DFT results

formula & symmetry & system & functional & result \\
\hline
Ta3MoGeP3 & Amm2 & - & r²SCAN & density 10.53 g/cm³; mean distance to the nearest neighbour 2.517 Å; lattice constant a 3.331 Å; lattice constant b 6.624 Å; lattice constant c 11.49 Å; mean distance from the Ge site to its 6 nearest neighbours 2.582 Å \\
Sr2TaNO3 & Cmcm, #63 & -1.2% biaxial strain in the (010) plane & HSE & calculated band gap 1.92 eV \\
MnAlSn & Pnma, #62 & - & vdW-DF3-opt2 & calculated smallest direct gap 0.471 eV \\
MgGaAlSeSTe2 & P1, #1 & - & GGA-PBEsol & volume 27.5 Å³ per atom \\